Computed values

Sn2SeO3 (R-3m)
functional: DFT-PBEsol
mean atomic volume: 17 Å3/atom

SrMgVO₄ (strontium magnesium vanadium oxide) (I4mm), at 5 GPa
functional: DFT-PBE
mean atomic volume: 12 Å3/atom